First-principles data

| Compound | Case | Theory | Remark | Hf 4f7/2 binding energy (referenced to the vacuum level of the adsorbate-free surface, calibrated to one measured line) [eV] |
|---|---|---|---|---|
| monoclinic HfO$_{2}$ (-111) surface after fluorination (18.3 × 10¹⁴ F atoms/cm²) | surface Hf atom (bonded to 3 O and 4 F, and to N of the adsorbate; 2.1 Å below the adsorbate-free surface's top heavy atom) beside intact adsorbed NH3, at a coverage of 0.76/nm² | HSE06 ΔSCF on r2SCAN+rVV10 geometries | its lab check passed, but had no case like this; the surface is metastable, as it has a lower form; its calibration, in a metal, may not carry over; a bond of the surface opens; less sure for a transition metal in a compound | 24.95 |
| pristine (101) facet of anatase TiO$_{2}$ | Hf atom (bonded to 4 I, and to 2 O of the surface) of intact adsorbed HfI4, at a coverage of 0.86/nm² | r2SCAN ΔSCF on r2SCAN+rVV10 geometries | its lab check passed, but had no case like this; its calibration, in a metal, may not carry over; less sure for a transition metal in a compound | 22.03 |